Task: estimate the hybrid DFT (HSE06) result for interstitial Ta in zinc-blende AlAs (F-43m) (remark: a lower state may be missing; this method missed its lab check on levels).
Answer: emission bandwidth at 300 K for hole capture by a center of charge +1 0.26 eV

Q: What does DD-RSH-CAM give for a Gd atom occupying an In lattice site in GaInZnO4 (R3m, rhombohedral) (remark: not converged with the cell's size; the carriers may be the host's own; a charge may not be stable)?
A: The full width at half maximum of the emission band at 300 K for electron capture at charge +1 is 0.67 eV.

Q: What does DD-RSH-CAM give for a Zn interstitial defect in ferroelectric TaLiO3 (R3c, rhombohedral) (remark: a lower state may be missing; the guest may have taken a host atom's site; this method missed its lab check on levels)?
A: The emission bandwidth at 300 K for hole capture by a center of charge +1 is 0.70 eV.

Task: estimate the DD-RSH-CAM result for interstitial Ni in alpha-Al2O3 (R-3c) (remark: a lower state may be missing; this method missed its lab check on levels).
Answer: emission bandwidth at 300 K for hole capture by a center of charge +1 0.89 eV

Q: What does DD-RSH-CAM give for a Na atom occupying a Sc lattice site in Al7ScN8 (Cm, monoclinic) (alloy with an ordered atomic arrangement)?
A: The full width at half maximum of the emission band at 300 K for electron capture at charge -1 is 0.62 eV.

Q: What does hybrid DFT (HSE06) give for interstitial Mn in ZrO2 (Pca21) (remark: a lower state may be missing; this method missed its lab check on levels)?
A: The full width at half maximum of the emission band at 300 K for electron capture at charge +3 is 0.85 eV.

Task: estimate the hybrid DFT (HSE06) result for an As atom occupying a Zn lattice site in cubic ZnSe.
Answer: emission bandwidth at 300 K for hole capture by a center of charge 0 0.49 eV

Q: What does hybrid DFT (HSE06) give for a Ru interstitial defect in 2H-MoS2 (remark: a lower state may be missing; this method missed its lab check on levels)?
A: The emission bandwidth at 300 K for hole capture by a center of charge -1 is 0.19 eV.

Task: estimate the DD-RSH-CAM result for an As atom occupying a Pb lattice site in tetragonal TiPbO3 (remark: a lower state may be missing; this method missed its lab check on levels).
Answer: emission bandwidth at 300 K for hole capture by a center of charge 0 0.73 eV

Task: estimate the DD-RSH-CAM result for Mo on Cd's site in zinc-blende CdS (F-43m).
Answer: emission bandwidth at 300 K for hole capture by a center of charge +1 0.46 eV

Q: What does DD-RSH-CAM give for As on Mg's site in MgO (Fm-3m)?
A: The emission bandwidth at 300 K for hole capture by a center of charge 0 is 0.92 eV.

Task: estimate the hybrid DFT (HSE06) result for a Co atom occupying a C lattice site in 4H-SiC (P6_3mc, hexagonal) (at the 2a Wyckoff position with 4 Si nearest neighbours, average distance 1.89 Å) (remark: a charge may not be stable; this method missed its lab check on levels).
Answer: emission bandwidth at 300 K for hole capture by a center of charge 0 0.48 eV

Task: estimate the hybrid DFT (HSE06) result for an Au atom occupying an Al lattice site in CuAu-I AlGaAs2 (alloy with an ordered atomic arrangement).
Answer: emission bandwidth at 300 K for hole capture by a center of charge -2 0.19 eV

Task: estimate the DD-RSH-CAM result for interstitial Pd in β-Ga2O3 (C2/m) (remark: a lower state may be missing; this method missed its lab check on levels).
Answer: emission bandwidth at 300 K for hole capture by a center of charge +1 0.77 eV

Task: estimate the DD-RSH-CAM result for a Li interstitial defect in α-quartz SiO2 (remark: a lower state may be missing; this method missed its lab check on levels).
Answer: emission bandwidth at 300 K for hole capture by a center of charge 0 1.21 eV

Task: estimate the hybrid DFT (HSE06) result for W on Zr's site in HfZrO4 (Cmmm).
Answer: emission bandwidth at 300 K for hole capture by a center of charge +1 0.74 eV